Simulation summary

HSE06 predicts that Al₅P₃AsSb in R3m has a lattice constant a of 3.993 Å, a lattice constant c of 49.08 Å, a density of 3.120 g/cm³, a mean distance to the nearest neighbour of 2.411 Å and a shortest distance between two atoms of 2.367 Å. r2SCAN predicts that IrPTe in Pmn21 has a mean electron effective mass of 0.46 electron masses. r2SCAN+D3(BJ)-ATM predicts that ZrNbGa in P4/nmm has a formation energy of -0.51 eV per atom. PBEsol predicts that the MgIrGe (100) surface in P4/nmm (slab thickness = 10.2 Å) has a work function of 4.35 eV. optPBE-vdW predicts that the AuInTe₂ (001) surface in I4̄2m (slab thickness = 6.9 Å) has an ionization potential of 5.83 eV. AM05 predicts that the neutral Yᵢ defect in Y₃Pd₁₂Bi in P4/mmm (vs. pure elements, 32 atoms/cell) (remark: doubtful: it includes the strain energy of another functional's geometry) has a formation energy of 4.04 eV. PBEsol gives the neutral V_S defect in CuSn₂S₄ in Fd3̄m (supercell of 28 atoms) a density of states within about 0.4 eV of the Fermi level of 0.236 states/eV per atom. r2SCAN predicts that ordered Pt₃Al₀.₅In₀.₅ in Fm3̄m has a density of states within about 0.4 eV of the Fermi level of 0.615 states/eV per atom, a shear modulus (Hill average) of 84.47 GPa, a Young's modulus (Hill average) of 226.1 GPa, an elastic constant C11 of 317.6 GPa, an elastic constant C12 of 190.4 GPa and an elastic constant C44 of 102.1 GPa.